ωB97M-V//r2SCAN+rVV10 with a CCSD(T) cluster correction predicts that the reaction H2(g) + Cl* → H* + HCl(g) (exchange with a surface group; the two bonds swap partners) at a surface Si atom on chlorine-terminated Si(001)-2×1 surface, in-plane strain +1.5% (positive = tensile) (in-plane supercell area 2.44 nm²) (remark: not checked against measurements) has a ΔE_ads before reaction (negative if bound) of -0.04 eV, an energy of the separated products relative to the separated reactants of 0.71 eV, an E(adsorbed products) − E(separated reactants), before desorption of 0.57 eV and a desorption energy of the gas-phase product of 0.13 eV.
rev-vdW-DF2//r2SCAN+rVV10 predicts that the etch step (*O)3Si(OCH3) + H2O(g) → (*O)3Si(OH) + CH3OH(g) (H2O replacing OCH3) on α-cristobalite SiO2(101) slab terminated by 4.9 single Si–OH groups per nm² of surface (A_cell = 1.63 nm²) (remark: not checked against measurements) has an energy of adsorption before reaction (negative = favourable) of -0.67 eV, a ΔE_rxn with reactants and products at infinite separation of 0.15 eV, a ΔE_rxn (separated reactants → separated products, best site found) of 0.05 eV, a reaction energy ΔEr (free reactants to adsorbed products, desorption excluded) of -0.49 eV and a desorption energy E_des of the volatile product of 0.63 eV.